formula, symmetry, case, theory, remark, result
Hf2GeS4Se2, Cm, "-1.5% uniaxial strain along [010], other dimensions held", SevenNet-0+D3(BJ) (machine-learned potential), -, strain energy Es 1.708 meV/atom; tension-positive uniaxial stress -1.693 GPa
NaAgAl2S4, I-4, +1% biaxial strain in the (001) plane, CHGNet 0.3.0 (machine-learned potential), -, strain energy Es 0.412 meV/atom; average in-plane stress (σxx + σyy)/2 (tensile > 0) 0.267 GPa
BN, F-43m, +1% uniaxial strain along [001], GGA-PBEsol, -, strain energy Es 1.265 meV/atom; tension-positive uniaxial stress 7.250 GPa
La3RuZn2, "P4/mmm, #123", -1.6% (001) biaxial strain, MACE-MPA-0 (machine-learned potential), -, strain energy Es 1.731 meV/atom; average in-plane stress (σxx + σyy)/2 (tensile > 0) -0.666 GPa
PbTa2O6, P4/mmm, +1.5% uniaxial strain along [001], GGA-PBEsol, -, strain energy Es 2.997 meV/atom; tension-positive uniaxial stress 4.490 GPa
D019 Co3W, -, -3% [0001] uniaxial strain, HSEsol, doubtful, strain energy Es 15.57 meV/atom; tension-positive uniaxial stress -15.64 GPa
orthorhombic mercury(II) oxide, -, "[100], [001] shear strain component = +2.25%", rVV10, -, strain energy Es 0.225 meV/atom; shear stress 0.188 GPa
GaPt2SbZr2, "I-42d, #122", +0.8% [110] uniaxial strain, r2SCAN meta-GGA, -, strain energy Es 0.729 meV/atom; tension-positive uniaxial stress 1.410 GPa
CdMgS3Zn, "R3m, #160", +2% [11-20] uniaxial strain, SevenNet-0 (machine-learned potential), -, strain energy Es 1.564 meV/atom; tension-positive uniaxial stress 1.078 GPa
HgMg3Te4, "Amm2, #38", -2% [001] uniaxial strain, GGA-PBEsol, -, strain energy Es 0.802 meV/atom; tension-positive uniaxial stress -0.371 GPa
B2 rhodium aluminide, -, +2% [110] uniaxial strain, PET-OMat-S (machine-learned potential), -, strain energy Es 4.056 meV/atom; tension-positive uniaxial stress 4.842 GPa
FHOZn, "Pnma, #62", "[100], [010] shear strain component = +1.5%", PET-OMat-S (machine-learned potential), -, strain energy Es 0.205 meV/atom; shear stress 0.421 GPa
zirconium(IV) sulfide, "R-3m, #166", "biaxially strained by +3% in the (0001) plane, cell otherwise fixed", MACE-MPA-0+D3(BJ) (machine-learned potential), -, strain energy Es 19.90 meV/atom; average in-plane stress (σxx + σyy)/2 (tensile > 0) 4.257 GPa
NH4At, Imm2, -2% biaxial strain in the (001) plane, r2SCAN meta-GGA, -, strain energy Es 0.895 meV/atom; average in-plane stress (σxx + σyy)/2 (tensile > 0) -0.428 GPa
barium trisulfide, "P-42_1m, #113", +1.5% (001) biaxial strain, r2SCAN meta-GGA, -, strain energy Es 2.690 meV/atom; average in-plane stress (σxx + σyy)/2 (tensile > 0) 1.228 GPa
tetragonal barium peroxide, "I4/mmm, #139", -1.5% [110] uniaxial strain, DFT-LDA, -, strain energy Es 2.142 meV/atom; tension-positive uniaxial stress -3.038 GPa